Computed values

ordered AlSb0.125As0.875 (F-43m), Zr-on-Al substitution, an ordered alloy, on the 16e site with 4 As neighbours at a mean 2.48 Å by DD-RSH-CAM => distance from the Zr atom to its nearest neighbour, As (charge +1) 2.60 Å, displacement of the Zr atom from the lattice site (charge +1) 0.07 Å, distance from the Zr atom to its nearest neighbour, As (charge 0) 2.63 Å, displacement of the Zr atom from the lattice site (charge 0) 0.03 Å